HSE06 on r2SCAN geometries run on glassy InGaZnO4, O atom (bonded to 2 Ga and 1 Zn at 1.83 to 1.88 Å), defect-free, melt-quenched sample 2 (remark: such values missed their lab check; a learned potential made the glass) finished: C_Q(¹⁷O) = 5.33 MHz